First-principles data

PBEsol+D3(BJ) gives the (11-20) facet of Sr<sub>2</sub>NI [R-3m] (5.9 Å thick film) a surface energy of 1.02 J/m2.

DFT-PBE gives the (10-10) facet of AlCo [R-3m] (6.2 Å thick film) (remark: doubtful: it includes the strain energy of another functional's geometry) a surface energy of 1.67 J/m2.